First-principles data

## single Ir atom on freestanding pristine monolayer MoS₂ in the 1H phase, where it lands, in a periodic sheet of 81 atoms
r2SCAN+rVV10 results
HOMO energy referenced to vacuum at the atom-bearing face: -5.47 eV
E_LUMO vs. vacuum level on the side with the atom: -5.13 eV

## CHCHCHC_ads on iridium (111)
RPBE//rev-vdW-DF2 results
remark: the same calculation in rev-vdW-DF2 missed its lab check
ΔE_form (ref. CH₄(g) and H₂(g)): 5.04 eV

## reaction RuCp(CO)* → Ru(Cp)* + CO* on Ru(10-11)
RPBE//rev-vdW-DF2 results
remark: this method puts whole depositions too far uphill
Δ_rE for separately adsorbed species: -0.16 eV

## the reaction CH3CH* + O* → CH2CH* + OH* on Mo(110)
r2SCAN+rVV10//rev-vdW-DF2 results
remark: not checked against measurements
Δ_rE for separately adsorbed species: 0.42 eV

## B1 magnesium monoxide, substitutional Zn on the Mg site (ZnMg), with the pure elements as reservoirs
rev-vdW-DF2 with HSE06 band edges results
remark: not checked against measurements
formation energy for E_F in the middle of the band gap: 2.90 eV
lowest-formation-energy charge state at midgap: 0.00 e

## gaseous InClBr2, name: dibromochloroindium
ωB97M-V//ωB97X-D3(BJ) results
bromine 4p content of the orbital vacated by vertical electron removal: 96 %
√⟨r²⟩ of the orbital emptied upon vertical ionization: 1.8 Å

## the gas-phase ion-pair formation e⁻ + B(O)H → BO⁻ + H⁺ + e⁻
B2GP-PLYP-D3(BJ)//ωB97X-D3(BJ) results
remark: not checked against measurements
minimum energy thermochemically required for the reaction at 0 K: 15.85 eV

## amorphous In-Zn-O with In:Zn = 2:1, In atom (bonded to 6 O; 3.86 Å from the defect) at an O vacancy holding one H (charge +1; as H on metal; the missing O was bonded to 3 In; nearest metals In at 2.0 Å, In at 2.1 Å, In at 2.8 Å, In at 3.3 Å and In at 3.7 Å)
r2SCAN results
remark: such values missed their lab check, which had only other elements; a learned potential made the glass
C_Q (e²qQ/h) of ¹¹⁵In: -135 MHz
electric field gradient asymmetry parameter: 0.65

## anatase TiO2 with 2 Y for Ti and 2 interstitial Li in 8 formula units, lowest arrangement found, stress-free, space group P-1, the ideal anatase cell's axes a ≤ b
PBEsol results
remark: the same calculation in r2SCAN+rVV10 missed its lab check; the anatase cell is partly reconstructed
soft-mode frequency along the a axis: 160 cm^-1
frequency of the soft mode polarized along b: 181 cm^-1
soft TO mode frequency for E ∥ c: 265 cm^-1
fraction of the a-axis ionic permittivity due to the soft mode: 0.17
Δε_soft/ε_ion along b: 0.12
soft-mode dielectric strength normalised to the sum over all polar phonons (E ∥ c): 0.16

## Cu segregant at the Ti-terminated Al(111)/TiN(111) coincidence interface, one solute atom per 0.90 nm², matched at 13:12 surface cells, rotated by 16.1°, TiN strained by -1.7% and -1.7%
RPBE results
remark: the same calculation in r2SCAN missed its lab check; an idealized interface, with no sites tried inside the TiN; the fracture surfaces are metastable; a lower, rearranged form isn't counted; the conductor would break within itself first
ΔW_sep per solute atom (Rice-Wang), solute on the TiN fracture surface, negative for embrittlement: 0.22 eV

## elementary step AlH(CH₃)I* → AlHI* + CH₃* on Al₃Sc(111) with mixed Al/Sc termination
harmonic transition-state theory on r2SCAN+rVV10//rev-vdW-DF2 results
remark: the same calculation in rev-vdW-DF2 missed its lab check on barriers
lg(k_fwd/s⁻¹) at 200 °C: 3.4
lg(k_fwd/s⁻¹) at 300 °C: 4.9
lg(k_fwd/s⁻¹) at 400 °C: 6.0
log₁₀(k_−1/s⁻¹), reverse step, per site with θ = 1 for each reacting adsorbate, T = 300 °C: 7.5
log10 of the reaction probability per incident gas molecule at 300 °C: 0.0

## gas-phase reaction BiBr3 → BiBr2 + Br
ωB97M-V//PBE0-D3(BJ) results
remark: not checked against measurements
bond dissociation enthalpy at 298 K: 230.9 kJ/mol
reaction free energy at 298 K and 1 bar: 190 kJ/mol
reaction free energy at 500 K and 1 bar: 160 kJ/mol
reaction free energy at 700 K and 1 bar: 131 kJ/mol